Simulation summary

We ran r²SCAN+rVV10 on the (02-21) surface of MgHgTe2 (R-3m) and found that its surface energy is 0.28 J/m².